Simulation summary

Ca2GeO4 (space group #70)
functional: r2SCAN meta-GGA
root-mean-square displacement of oxygen atoms along a at 298 K: 0.093 Å
u_rms(O) along b at 298 K: 0.091 Å
u_rms of O along c at 298 K: 0.092 Å